Simulation summary

crystal, case, theory, remark, vibrational frequency in the harmonic approximation [cm-1], harmonic wavenumber for ¹²C → ¹³C isotopic substitution at both C sites of the defect [cm-1]
diamond (carbon), "C–C complex (C_{i}–C_{i}), charge 0, C1 symmetry, local vibrational mode: the 5th highest of 5 found about its light atoms, mostly of atoms other than the defect's C and C", DFT-r2SCAN, "the defect has a further local mode, which wasn't calculated", 1536, 1530